With r²SCAN+rVV10, we obtain for Ba2Ni2Zn (C2/m, no. 12) a quadrupole coupling size (Ni) of 19.4 MHz, a highest NQR line (Ni) of 9.68 MHz, a field gradient Vzz (Zn) of 9.00 ×10²¹ V/m², a field gradient's asymmetry (Zn) of 0.00, a quadrupole coupling size (Zn) of 26.6 MHz and a highest NQR line (Zn) of 7.97 MHz.
With r2SCAN, we obtain for CrGa2Ir4Mn (P4/mmm, no. 123) a quadrupole coupling size (Mn) of 0.506 MHz, a highest NQR line (Mn) of 0.147 MHz, a field gradient Vzz (Ir) of 5.07 ×10²¹ V/m², a field gradient's asymmetry (Ir) of 0.54, a quadrupole coupling size (Ir) of 100 MHz and a highest NQR line (Ir) of 52.4 MHz.